{"compound": "Y3ScO6", "space_group": "Ia-3, No. 206", "method": "DFT-r2SCAN", "mean net atomic charge of Y from Bader analysis [e]": 2.20, "mean net atomic charge of Sc from Bader analysis [e]": 2.11, "mean net atomic charge of O from Bader analysis [e]": -1.45}
{"compound": "Sc3Pd12Al", "space_group": "P4/mmm, No. 123", "method": "DFT-r2SCAN", "incompressibility [GPa]": 164}
{"compound": "Zr2TaRu5Si2", "space_group": "P4/mbm, No. 127", "method": "DFT-r2SCAN", "average Bader volume per Zr atom [Å^3]": 13.2, "average Bader volume per Ta atom [Å^3]": 13.8, "average Bader volume per Ru atom [Å^3]": 18.7, "average Bader volume per Si atom [Å^3]": 10.2}
{"compound": "ScMg5In2", "space_group": "Amm2, No. 38", "method": "DFT-r2SCAN", "shortest Sc–In bond length [Å]": 3.04, "distance between nearest magnesium atoms [Å]": 3.06, "shortest Mg–In bond length [Å]": 3.09}